According to a learned potential, in random cells that it relaxed and DFT didn't, BiCdWO8As [I-4] (pair: Bi Cd) has an ordering energy by a learned potential, in cells that it relaxed and DFT didn't of 4 meV per atom.
At the a learned potential, in random cells that it relaxed and DFT didn't level, InCoLi2O4 [P2/c] (pair: Co In) shows an ordering energy by a learned potential, in cells that it relaxed and DFT didn't of 9 meV per atom.